cubic YPt3(110) on top of tetragonal CuPN2(110), fit 2 by r2SCAN+rVV10 (remark: this method failed a lab check: work of separation) -> separation work 2.65 J/m2